Task: estimate the r²SCAN+U result for Ba2CuGe2O7 [No. 113].
Answer: volume 16.4 Å³/atom

Task: estimate the r²SCAN result for Mg2RuO4 [No. 91].
Answer: density 4.69 g/cm³, energy above competing phases 35 meV/atom and cohesive energy 5.19 eV/atom

Q: What does r²SCAN+DMFT at 600 K, paramagnetic give for NaV4O8 [No. 8]?
A: The largest instantaneous local moment along one axis by DMFT is 2.17 μB and the paramagnet's largest lasting local moment along one axis by DMFT is 1.92 μB.

Q: What does r²SCAN give for InNbO3 [No. 227]?
A: The formation energy is -2.29 eV/atom.

Q: What does r²SCAN+U give for UMoO5 [No. 54]?
A: The density is 7.04 g/cm³ and the energy above competing phases is -16 meV/atom.

Task: estimate the diffusion Monte Carlo on cohesion (with LDA's fixed nodes, against r²SCAN+rVV10) result for Mg2SeS [No. 115].
Answer: correction by diffusion Monte Carlo to the cohesive energy -0.16 eV per atom

Task: estimate the derived from the RPA on the spins' coupling (on r²SCAN+U's orbitals) result for SrPaCl6 [No. 148] (remark: too small to rank the orders).
Answer: lead of the best antiparallel order over parallel spins by the RPA 0.0 meV per magnetic atom

Task: estimate the r²SCAN result for Tb2Zr2O7 [Fd-3m] (remark: 4f moments left out).
Answer: net magnetic moment 0.00 μB/atom

Q: What does r²SCAN give for Tb2Rh9B6 [No. 191]?
A: The density is 9.50 g/cm³, the energy above competing phases is -30 meV/atom and the states at Fermi level is 0.18 per eV per atom.

Q: What does a photovoltaic cell's simulation (drift-diffusion, with HSE06's gap and AMSET on r²SCAN+U's bands) give for Ti2SnO6 [No. 136] (light: sun, lifetime: 1, gap: HSE06, bands: semilocal)?
A: The cell efficiency in sunlight is 0.106 %, the open-circuit voltage in sunlight is 2.15 V, the short-circuit current per watt in sunlight is 1 mA/W and the fill factor in sunlight is 60 %.

Task: estimate the r²SCAN result for MgMo2O5 [No. 63].
Answer: density 4.96 g/cm³, energy above competing phases 225 meV/atom and cohesive energy 5.54 eV/atom

Task: estimate the r²SCAN result for WSi [No. 198].
Answer: volume 14.3 Å³/atom